Within r²SCAN+D3(BJ)-ATM, a substitutional P impurity at the S site (P_S) (site 1 of 6) in S3SeVW (P3m1) (on 1 of 18 sublattice sites) is found to have a mean density of states in a window of roughly ±0.4 eV centred on EF of 0.245 states/eV per atom, a spin polarization ratio near the Fermi energy of -30.32 %, a cell spin magnetic moment of 5.828 μB and a maximum local spin moment of 0.980 μB.